Calculated properties

[r²SCAN] amorphous phase of InGaZnO4 (3 K/ps quench), Ga atom (bonded to 4 O at 1.83 to 1.88 Å), pristine, quenched model 3 (remark: such values missed their lab check; a learned potential made the glass): ⁷¹Ga quadrupole coupling constant (C_Q) = 16.1 MHz, quadrupolar asymmetry parameter ηQ = 0.09